MgCdSe2 [No. 160] / DFT-PBE / lowest Γ-point phonon frequency excluding acoustic modes (imaginary reported as negative): 44.62 cm^-1
GeAl2 [No. 164] / DFT-PBE / lowest Γ-point phonon frequency excluding acoustic modes (imaginary reported as negative): 65.99 cm^-1
LiAuSe [No. 194] / PET-MAD-S 1.6 (machine-learned potential) / lowest Γ-point phonon frequency excluding acoustic modes (imaginary reported as negative): -92.49 cm^-1
Li2TiF6 [No. 136], under biaxial strain of -3% in the (001) plane / PET-MAD-S 1.6 (machine-learned potential) / lowest Γ-point phonon frequency excluding acoustic modes (imaginary reported as negative): 48.65 cm^-1
Ta3NbC4 [No. 221], under biaxial strain of +0.8% in the (001) plane / SevenNet-l3i5 (machine-learned potential) / lowest Γ-point phonon frequency excluding acoustic modes (imaginary reported as negative): 90.60 cm^-1
Cu3Au-type Ag3Au / PET-OMAD-S (machine-learned potential) / lowest Γ-point phonon frequency excluding acoustic modes (imaginary reported as negative): 104.0 cm^-1
delta-AuSn [P63/mmc], +1% uniaxial strain along [11-20] / DFT (r2SCAN) / lowest Γ-point phonon frequency excluding acoustic modes (imaginary reported as negative): 48.51 cm^-1
TlAlSb2 [No. 115], under +3% shear between [100] and [001] / DFT-PBEsol / lowest Γ-point phonon frequency excluding acoustic modes (imaginary reported as negative): 34.08 cm^-1